| crystal | case | functional | remark | result |
|---|---|---|---|---|
| Si(111) capped by a monolayer of F, one on each topmost Si | etch step (*Si)2SiF2 + H(g) → (*Si)SiHF2 + *Si• (H• breaking the Si-Si back bond; once the site has reacted with 1 F2), periodic surface cell, 1.15 nm² in area | r2SCAN+rVV10 | an adsorbed atom starts beneath the surface | ZPE correction to the reaction energy (separated reactants → product) 0.21 eV |
| glassy HfSiO4 | reaction Hf-O + HCl → Hf-Cl + H-O of one molecule with one Hf-O bond, at one Hf–O–Hf linkage of 107°, 1.95 Å breaking bond selected for a low-energy final state, target Hf bonded to 6 O, leaving O to 2 Hf | r2SCAN+rVV10 | a learned potential made the glass; other bonds change too; the molecule splits at another bond first; the attacked bond doesn't fully break | ΔE_ZPE for the reaction (starting from the free gas and the empty glass) 0.13 eV |
| clean (110) surface of tantalum | etch step HCl(g) → Cl (on 3 Ta) + H (on 3 Ta) (HCl breaking its H-Cl bond), periodic surface cell, 1.23 nm² in area | r2SCAN+rVV10 | - | ZPE correction to the reaction energy (separated reactants → product) 0.04 eV |
| surface site with coordination number 5 on α-AlF3(01-12) | ligand transfer F* + Sn(acac)2 → acac* + SnF(acac), which hands acac to a top Al atom (originally bonded to 5 F), periodic surface cell, 1.92 nm² in area | r2SCAN+rVV10 | - | difference in zero-point vibrational energy between the separated products and the separated reactants 0.01 eV |
| Si0.5Ge0.5(100)-(2×1) with one Cl per dimer atom | etch step (*Si)SiCl3 + HCl(g) → *SiH + SiCl4(g) (HCl breaking the last Si-Si back bond; once the site has reacted with 2 Cl2), periodic surface cell, 1.22 nm² in area | r2SCAN+rVV10 | includes the strain of a crowded layer; one random arrangement of the alloy; other bonds change too | difference in zero-point vibrational energy between the separated products and the separated reactants 0.06 eV |
| glassy Ta2O5 | reaction Ta-O + H2O → Ta-OH + H-O of one molecule with one Ta-O bond, single typical site: bond length 2.05 Å, Ta under attack with 6 O neighbors, departing O with 3 Ta neighbors and angles to the bond of 108° and 124° | r2SCAN+rVV10 | a learned potential made the glass; other bonds change too; the attacked bond doesn't fully break | ΔE_ZPE for the reaction (starting from the free gas and the empty glass) 0.16 eV |
| adsorbate-free GaAs(110) | reaction In(CH3)3(g) → In(CH3)2* + CH3* (dissociative adsorption; In(CH3)2 goes to the As atom and CH3 to the Ga atom) at two top atoms that surface each other across a trough (bare Ga and bare As), slab model with a 1.35 nm² lateral cell | r2SCAN+rVV10 | - | ZPE correction to the reaction energy, separated reactants → product 0.03 eV |
| a-Si3N4 with 4.3 NH2/nm² and 4.3 NH/nm² | etch step (*N)3Si(NH2) + HF(g) + H2O(g) → (*N)3SiF + H2O(g) + NH3(g) (HF replacing NH2, with H2O as the proton's relay), initial d(Si-N) = 1.73, 1.73, 1.79, 1.79 Å at the reacting Si, 1.73 Å bond broken, cell area 1.16 nm² | r2SCAN+rVV10 | its edge-sharing tetrahedra may be unusually reactive; one patch of a glass that a learned potential made; one site of one small amorphous model; the surface is metastable, as it has a lower form | vibrational zero-point energy of the separated products relative to that of the separated reactants 0.04 eV |
| adsorbate-free Ir(111) | reaction MoO2Cl2 → MoO2Cl* + Cl* (dissociative adsorption), slab model with a 1.02 nm² lateral cell | r2SCAN+rVV10 | - | ZPE correction to the reaction energy, separated reactants → product 0.01 eV |
| tetragonal SrTiO3(001) (clean, TiO2-terminated) | etch step SF4(g) → F (on 1 Ti) + SF3 (on 1 O and 1 Ti) (SF4 breaking its S-F bond), periodic surface cell, 1.21 nm² in area | r2SCAN+rVV10 | - | ZPE correction to the reaction energy (separated reactants → product) 0.03 eV |
| glassy Zr2Al2O7 | reaction Zr-O + HF → Zr-F + H-O of one molecule with one Zr-O bond, one reaction site selected for a low transition state, bond length 2.12 Å, 6 O on the attacked Zr, 2 Al and 1 Zr on the leaving O, angles to that bond at O of 108° and 130° | r2SCAN+rVV10 | a learned potential made the glass; other bonds change too; the molecule falls apart with no barrier; the attacked bond doesn't fully break | ΔE_ZPE for the reaction (starting from the free gas and the empty glass) 0.13 eV |
| clean (110) surface of copper | etch step CCl4(g) → CCl2 (on 2 Cu) + 2 Cl (each on 2 Cu), where the CCl2 is held only through its Cl, with no bond from its C to the surface (CCl4 breaking its C-Cl bond), periodic surface cell, 1.08 nm² in area | r2SCAN+rVV10 | a far lower form of the product probably exists; a structure isn't fully relaxed | ZPE correction to the reaction energy (separated reactants → product) -0.06 eV |
| hydroxylated rutile SnO2(110), with 4.7 terminal OH and 4.7 bridging OH per nm² | reaction O-H* + SnI4 → O-SnI3* + HI (first ligand exchange), 1.29 nm² cell | r2SCAN+rVV10 | other bonds change too; sensitive to the slab's thickness | zero-point vibrational contribution to the energy of reaction, from isolated reactants to isolated products -0.16 eV |
| clean (111) surface of rhodium | etch step HCl(g) → Cl (on 3 Rh) + H (on 3 Rh) (HCl breaking its H-Cl bond), periodic surface cell, 0.99 nm² in area | r2SCAN+rVV10 | r2SCAN+rVV10's magnetism here may be an artefact | ZPE correction to the reaction energy (separated reactants → product) 0.01 eV |
| clean Si(001)-2×1 | reaction Pb (adatom) + Si (top layer) → Pb (top layer) + Si (adatom) (an adatom's exchange into the top layer), 2.36 nm² cell | r2SCAN+rVV10 | - | zero-point vibrational energy (ZPVE) correction to the reaction energy 0.00 eV |
| Mo(110) + 0.9 F nm⁻² (terrace) | etch step *Mo + *F → MoF(g) (the Mo is an adatom, and takes F from the terrace), periodic surface cell, 1.12 nm² in area | r2SCAN+rVV10 | the open-shell product is less sure | ZPE correction to ΔE_r to the separated products -0.04 eV |